Simulation summary

DFT (LDA) run on hexagonal AuPt (P-6m2) finished: density of states within about 0.4 eV of the Fermi level = 0.614 states/eV per atom
DFT-PBE run on SnGeSe2 (Cm) finished: density = 5.585 g/cm³, mean distance to the nearest neighbour = 2.750 Å, lattice constant a = 7.445 Å, lattice constant b = 4.119 Å, lattice constant c = 13.84 Å, β of the conventional cell = 101.8 °
DFT-PBEsol run on hexagonal AlC2GaTi4 (P-6m2), 1/1 SL finished: density = 4.804 g/cm³, mean distance to the nearest neighbour = 2.278 Å, lattice constant a = 3.042 Å, lattice constant c = 13.47 Å, mean distance from Ga to its 12 nearest neighbours = 2.926 Å, mean distance from Al to its 12 nearest neighbours = 2.955 Å
RPBE run on trigonal Se4SnZr (P3m1) (remark: doubtful) finished: hole mass (harmonic mean over directions) = 0.512 m_e
HSE06@PBE run on tetragonal ordered Sn0.5Ge0.5O2 (P-42_1m) finished: computed band gap = 2.9 eV
DFT-PBEsol run on trigonal HgPbSe2 (P3m1) finished: hole mass (harmonic mean over directions) = 0.513 m_e
DFT-PBE run on tetragonal Pb2SSeSn2Te2 (P4/mmm), 2/2 SL finished: volume = 32 Å³ per atom
DFT-PBEsol run on orthorhombic Co2Ni3Pt3 (Pmmm) finished: volume = 12 Å³ per atom
LAK run on tetragonal BrCl2CsSn (P4/mmm) (remark: doubtful: it includes the strain energy of another functional's geometry) finished: formation energy = -1.6 eV per atom
DFT-PBEsol run on CaPbCl4 (R-3m), 1 + 1 superlattice finished: shear modulus (Hill average) = 13.18 GPa, Young's modulus (Hill average) = 35.89 GPa, Poisson's ratio (Hill average) = 0.362, longitudinal speed of sound in a polycrystal = 3.829 km/s, transverse speed of sound in a polycrystal = 1.782 km/s, elastic Debye temperature = 201.8 K
DFT (r2SCAN) run on orthorhombic ordered In0.25Al0.75P (Amm2) finished: volume = 22 Å³ per atom
PBEsol+D3(BJ) run on trigonal CuHgLi2Sb2 (P3m1), 2/2 SL finished: density of states within about 0.4 eV of the Fermi level = 0.289 states/eV per atom
DFT (r2SCAN) run on MnP-type palladium monogermanide finished: formation energy = -0.4 eV per atom
DFT (LDA) run on C2NbSb, sheet, bilayer, 0° twist, Sb atop Nb finished: binding energy of the two layers = 0.604 J/m²
DFT-PBEsol run on zinc-blende GaAs (F-43m) (remark: doubtful: the gap is so narrow that the bands may be crossed or inverted) finished: computed band gap = 0.0 eV; vs expt.: band gap = 1.43 eV (bulk)
DFT-PBEsol run on tetragonal CoLa2MnSi2 (P-4m2) (remark: doubtful: the average over energy may be far from the value at the Fermi level itself, and can even change the other way) finished: density of states within about 0.4 eV of the Fermi level = 0.852 states/eV per atom